compound  space group  system  method  calculated band gap [eV]
In₃Cd₃P₃Se₂S  Cm, #8  at 1 GPa  HSE06 hybrid DFT  1.5